Computed values

According to ωB97M-V//r2SCAN+rVV10, adsorption structure of MoCl5 on bare, non-hydroxylated m-HfO2(001) (adsorbed without dissociation, 0.95/nm²) (remark: not checked against measurements; the surface is metastable, as it has a lower form) has a binding energy to the surface (negative if bound) of -4.03 eV.

According to r2SCAN+rVV10//rev-vdW-DF2, Ru(CH2CHCH2)2(cod) adsorbed on Ru(0001) precovered with 7.5 O per nm² (1.59 nm² cell, cod: 1,5-cyclooctadiene) (remark: the same calculation in rev-vdW-DF2 missed its lab check on clean surfaces) has a ΔE_ads (negative for stable adsorption) of -1.90 eV.

According to rev-vdW-DF2, SiHCl3* on NbSi2(10-12) (Si-terminated) with 5.2 I per nm² pre-adsorbed (slab area 1.53 × 10⁻¹⁴ cm² per cell) (remark: this method missed its lab check on clean surfaces; the surface itself rearranges) has a ΔE_ads (negative for stable adsorption) of -0.52 eV.

According to rev-vdW-DF2, Si2Cl6* on CO-precovered Ni-terminated δ-Ni2Si(100) (cell axes ordered b < a < c, 3.8 CO per nm²) (slab area 1.05 × 10⁻¹⁴ cm² per cell) (remark: this method missed its lab check on clean surfaces) has a ΔE_ads (negative for stable adsorption) of -0.65 eV.

According to HSE06-D3//r2SCAN+rVV10, W(CO)6 adsorbed on fluorinated rutile SnO2(110), with 4.7 terminal F and 4.7 bridging F per nm² (coverage 0.78 per nm², intact) (remark: not checked against measurements; the program warned about an electronic state; the gap nearly closes, so it's sensitive to the cell and method; depends on the slab's thickness) has a binding energy to the surface (negative if bound) of -0.68 eV.

According to rev-vdW-DF2, O3 adsorbed on Ir(111) precovered with 7.8 CO per nm² (1.03 nm² cell) (remark: this method missed its lab check on clean surfaces; the layer rearranges into a higher form than its reference, and a lower one may exist; an adsorbed state may be short-lived; it may split as it lands) has a ΔE_ads (negative for stable adsorption) of -2.31 eV and a shift in adsorption energy vs. the clean surface (positive if weaker) of 0.37 eV.

According to r2SCAN+rVV10//rev-vdW-DF2, SiI3CH3 adsorbed on the (110) facet of Mo5Si3 with Si as the terminating layer (remark: the same calculation in rev-vdW-DF2 missed its lab check) has a ΔE_ads (negative for stable adsorption) of -0.88 eV and an E_f (vs. CH4(g), SiH4(g), HI(g), H2(g)) of -2.91 eV.

According to RPBE//rev-vdW-DF2, CH2CCH2 adsorbed on Al/Cu-terminated η2-CuAl (001) (b < c < a axis convention) (remark: the same calculation in rev-vdW-DF2 missed its lab check) has a ΔE_ads (negative for stable adsorption) of -1.61 eV and an energy of formation from CH4(g) and H2(g) of 3.24 eV.

According to RPBE-D3//r2SCAN+rVV10, HNMe2 adsorbed on GaAs(100)-(2×2), ending in As-S pairs (adsorbed without dissociation, 0.78/nm²) (remark: not checked against measurements) has a binding energy to the surface (negative if bound) of -0.87 eV.

According to RPBE//rev-vdW-DF2, SiH3N(CH3)2 adsorbed on Si-terminated tetragonal MoSi2(112) precovered with 4.0 N(CH3)2 per nm² (slab area 1.24 × 10⁻¹⁴ cm² per cell) (remark: the same calculation in rev-vdW-DF2 missed its lab check on clean surfaces) has a ΔE_ads (negative for stable adsorption) of 0.26 eV.

According to r2SCAN+rVV10//rev-vdW-DF2, MoOBr* on Mo3Si(110) (Si-terminated) with 8.9 O per nm² pre-adsorbed (slab area 1.35 × 10⁻¹⁴ cm² per cell) (remark: the same calculation in rev-vdW-DF2 missed its lab check on clean surfaces; the surface itself rearranges; the layer has a lower arrangement that the search missed) has a ΔE_ads (negative for stable adsorption) of -4.94 eV.

At the rev-vdW-DF2 level, Si2Cl6 adsorbed on Si-terminated IrSi(011) (b < a < c) precovered with 10.2 P nm⁻² (slab area 1.57 × 10⁻¹⁴ cm² per cell) (remark: this method missed its lab check on clean surfaces) shows a ΔE_ads (negative for stable adsorption) of -0.56 eV and a shift in adsorption energy vs. the clean surface (positive if weaker) of 0.00 eV.

According to rev-vdW-DF2, Cu(hfac)(vtms) adsorbed on Al/Cu-terminated θ-CuAl2(101) (hfac: hexafluoroacetylacetonate, vtms: vinyltrimethylsilane, SiC5H12) (remark: this method missed its lab check; some starts fell apart, so it may be short-lived) has a ΔE_ads (negative for stable adsorption) of -2.15 eV and an energy of formation with respect to Cu(s), CH4(g), SiH4(g), H2O(g), HF(g) and H2(g) of 10.77 eV.

According to rev-vdW-DF2, Co(acac)3 adsorbed on Co/Si-terminated CoSi(100) precovered with 20.5 Co per nm² (1.56 nm² cell, acac: acetylacetonate) (remark: this method missed its lab check on clean surfaces) has a ΔE_ads (negative for stable adsorption) of -2.79 eV and a shift in adsorption energy vs. the clean surface (positive if weaker) of -0.63 eV.

At the optB88-vdW//rev-vdW-DF2 level, atomic I adsorbed on Ru/Si-terminated CsCl-type RuSi(110) precovered with 3.1 PF3 per nm² (slab area 0.97 × 10⁻¹⁴ cm² per cell) (remark: the same calculation in rev-vdW-DF2 missed its lab check on clean surfaces) shows a ΔE_ads (negative for stable adsorption) of -2.61 eV and a shift in adsorption energy vs. the clean surface (positive if weaker) of 0.06 eV.

According to rev-vdW-DF2//r2SCAN+rVV10, RuO4 adsorbed on bare Si0.5Ge0.5(100), with buckled dimers (p(2×2)) (coverage 0.82 per nm², intact) (remark: the same calculation in r2SCAN+rVV10 missed its lab check; not fully relaxed; partly dissociated, with a bond stretched by over 18%; the gap nearly closes, so it's sensitive to the cell and method; one random arrangement of the alloy; at best metastable, as a reacted form is lower in r2SCAN+rVV10) has a binding energy to the surface (negative if bound) of -4.78 eV.

At the r2SCAN+rVV10 level, WF6 adsorbed on fluorinated monoclinic ZrO2(001), with 7.5 bridging F per nm² (coverage 0.93 per nm², intact) (remark: not checked against measurements) shows a binding energy to the surface (negative if bound) of -1.43 eV.

At the ωB97M-V//r2SCAN+rVV10 level, acetylacetone (enol) adsorbed on α-quartz SiO2(0001) with 9.7 F per nm² (adsorbed without dissociation, 0.70/nm²) (remark: not checked against measurements) shows a binding energy to the surface (negative if bound) of -0.44 eV.

At the HSE06-D3//r2SCAN+rVV10 level, O3 on GaN(0001) with 75% of the top-layer Ga atoms bonded to H (adsorbed without dissociation, 0.95/nm²) (remark: not checked against measurements; the program warned about an electronic state; the gap nearly closes, so it's sensitive to the cell and method; the slab has an unscreened polarization field; at best metastable, as a reacted form is lower in r2SCAN+rVV10; a bond of the surface opens) shows a binding energy to the surface (negative if bound) of -0.78 eV.

According to r2SCAN+rVV10, NF3 on clean Ta(110) (adsorbed without dissociation, 0.81/nm²) (remark: this method missed its lab check; at best metastable, as a reacted form is lower in r2SCAN+rVV10) has a binding energy to the surface (negative if bound) of -0.35 eV.

At the RPBE//rev-vdW-DF2 level, atomic I adsorbed on Al-terminated D023-ZrAl3(110) (remark: the same calculation in rev-vdW-DF2 missed its lab check) shows a ΔE_ads (negative for stable adsorption) of -2.69 eV and an energy of formation from HI(g) and H2(g) of -1.65 eV.

According to rev-vdW-DF2, N2H4 adsorbed on the Mo(110) surface precovered with 4.5 × 10^14 N(CH3)2/cm² (slab area 1.12 × 10⁻¹⁴ cm² per cell) (remark: this method missed its lab check on clean surfaces; the layer rearranges into a higher form than its reference, and a lower one may exist) has a ΔE_ads (negative for stable adsorption) of -0.70 eV and a shift in adsorption energy vs. the clean surface (positive if weaker) of 1.04 eV.

At the rev-vdW-DF2//r2SCAN+rVV10 level, SiHCl3 adsorbed on a free monolayer of h-BN (coverage 0.74 per nm², intact) (remark: not checked against measurements) shows a binding energy to the surface (negative if bound) of -0.34 eV.

At the ωB97M-V//r2SCAN+rVV10 level, O2 adsorbed on fluorinated bixbyite Y2O3(111), with 9.3 F per nm² (coverage 0.52 per nm², intact) (remark: not checked against measurements; one of several forms of this termination) shows a binding energy to the surface (negative if bound) of -0.17 eV.